We ran r2SCAN + Boltzmann transport with a constant mean free path on BaBi3 in Pm-3m (r2SCAN structure) (remark: this method missed its lab check; without dispersion, so weakly bound layers or chains may lie too far apart; the lattice has imaginary phonons at 295 K in one or more functionals; the bands' parts of the mean Hall coefficient nearly cancel, so unequal scattering could change even its sign) and found that its apparent carrier concentration from the magnitude of the mean Hall coefficient at 295 K is 4.90 ×10²² cm⁻³ and its Hall-effect mobility at 295 K per nm of carrier mean free path is 0.948 cm² V⁻¹ s⁻¹.

When the reaction AlH(CH3)2F* → Al(CH3)2F* + H* on Al-terminated RuAl(100) precovered with 13.0 F per nm² (1.07 nm² cell) is calculated with harmonic transition-state theory on optB88-vdW//rev-vdW-DF2 (remark: the same calculation in rev-vdW-DF2 missed its lab check on clean surfaces' barriers; the surface itself rearranges; the layer rearranges into a higher form than its reference, and a lower one may exist; no saddle, and the path may rise further), the log10 of the rate constant of the forward reaction in s⁻¹ at 200 °C is 5.3, the log10 of the rate constant of the forward reaction in s⁻¹ at 300 °C is 6.4 and the log10 of the rate constant of the forward reaction in s⁻¹ at 400 °C is 7.2.